Simulation summary

r2SCAN+rVV10 predicts that the reaction B-N + NH3 → B-NH2 + H-N of one molecule with one B-N bond in a-BN (sp²) (at one 1.47 Å bond picked as typical, with the attacked B bonded to 3 N, and the leaving N to 3 B at angles of 110° and 122° to the bond) (remark: barely checked against measurements; the glass is a bond-switching model; probably about 0.2 eV too low, to judge by coupled cluster on molecules; the attacked bond doesn't fully break) has a transition-state energy (relative to the free gas and the empty glass) of 1.39 eV.

r2SCAN+rVV10 gives the reaction O-H* + RuCpEt(CO)2 → O-RuEt(CO)2* + CpH (RuCpEt(CO)2 = dicarbonyl(cyclopentadienyl)(ethyl)ruthenium) at a full inhibitor layer of (dimethylamino)trimethylsilane (bound by SiMe3(NMe2) + H* → SiC3H9* + C2H7N; 0.7 per nm²) on methylated amorphous SiO₂ as a model for SiOCH, with 2.8 Si–CH₃ nm⁻² and 1.4 OH nm⁻² (1.45 nm² cell) (remark: not checked against measurements; one patch of a glass that a learned potential made; the slab may have a lower form) a transition-state energy (relative to the separated reactants) of 1.06 eV, an activation barrier (from the adsorbed state) of 1.69 eV, a shift of the transition-state energy by the inhibitor (inhibited less uninhibited surface, each at its best site) of 0.54 eV, a reaction energy (from the separated reactants to the adsorbed products) of 0.67 eV and a reaction energy (from the separated reactants to the separated products) of 1.63 eV.

optB88-vdW//r2SCAN+rVV10 gives the reaction [C2H3O2]* + Hf(NO3)4 → NO3* + [C2H3O2]Hf(NO3)3* at a full inhibitor layer of acetic acid (bound by AcOH → C2H3O2* + ½ H2; 7.6 per nm²) on bare Ru(0001) (1.57 nm² cell) (remark: not checked against measurements; an inhibitor lifts off the surface, over an unknown barrier; an unconfirmed saddle) a transition-state energy (relative to the separated reactants) of -0.34 eV.

HSE06-D3(BJ)//r2SCAN+rVV10 gives the reaction O-[C2H6ClSi]* + MoCl5 → O-MoCl4* + [C2H6ClSi]Cl at a full inhibitor layer of dichlorodimethylsilane (bound by SiMe2Cl2 + H* → SiC2H6Cl* + HCl; 3.6 per nm²), less one molecule per cell, on a-Al₂O₃ (7.2 OH/nm²) (1.11 nm² cell) (remark: not checked against measurements; an unconfirmed saddle; one patch of a glass that a learned potential made; the slab has a lower form) a transition-state energy (relative to the separated reactants) of 0.49 eV and an activation barrier (from the adsorbed state) of 1.36 eV.

r2SCAN+rVV10 gives the reaction O-H* + Mo(C6H6)2 → O-Mo(C6H6)(C6H6·H)* on monoclinic ZrO₂(1̄11), hydroxylated (4.5 bridging OH per nm²) (1.33 nm² cell) (remark: this method missed its lab check on barriers; a lower path may exist; a structure isn't fully relaxed; from a constrained structure, not a true saddle) a transition-state energy (relative to the separated reactants) of 1.96 eV.

PBE0-D3(BJ) on r2SCAN+rVV10 geometries gives the reaction Ge-S + HF → Ge-F + H-S of one molecule with one Ge-S bond in amorphous GeS2 (lowest found in a search over such bonds) (remark: barely checked against measurements; a learned potential made the glass; probably about 0.2 eV too low, to judge by coupled cluster on molecules; the molecule may have easier ways to react; includes a lasting rearrangement of the glass; a higher saddle may lie on the way) a transition-state energy (relative to the free gas and the empty glass) of 0.09 eV.

rev-vdW-DF2 on r2SCAN+rVV10 geometries predicts that the reaction Si-C + HBr → Si-Br + H-C of one molecule with one Si-C bond in Si₂₈B₂₄N₅₄C₈H₁₀ model of amorphous SiBCN with 8 at.% hydrogen (at one 1.93 Å bond picked for a low transition state, with the attacked Si bonded to 3 N and 1 C, and the leaving C to 2 B and 2 Si at angles of 95°, 112° and 129° to the bond) (remark: barely checked against measurements; the glass is a bond-switching model; this glass's gap and easiest reactions may be those of defects; probably about 0.2 eV too low, to judge by coupled cluster on molecules) has a transition-state energy (relative to the free gas and the empty glass) of 1.13 eV and an activation barrier (from the molecule's lowest state beside the bond) of 1.68 eV.

optB88-vdW//r2SCAN+rVV10 gives the reaction Ta(NMe2)5 → TaC8H24N4* + C2H6N* (Ta(NMe2)5 = pentakis(dimethylamido)tantalum) on clean Mo(110) surface (1.12 nm² cell) (remark: r2SCAN+rVV10 missed its lab check on barriers; the saddle may be that of another motion) a transition-state energy (relative to the separated reactants) of -1.07 eV.